Computed values

Compound & Symmetry & Case & Method & Result \\
\hline
rhombohedral barium titanium oxide & R3m, #160 & +1.6% (112̄0) biaxial strain & r²SCAN & out-of-plane strain ε_⊥ for the (112̄0) orientation -0.589 % \\
KNaSrSn & F-43m & - & r²SCAN & E_f -0.38 eV per atom \\
BSi₂P & I4̄2d, #122 & under an applied pressure of 6 GPa & GGA-PBEsol & lowest ω_opt(Γ) (< 0 if imaginary) 186.3 cm⁻¹ \\
SnPbSr₂O₆ & P2₁/c, #14 & - & r2SCAN+rVV10 & average electron effective mass 0.48 m0 \\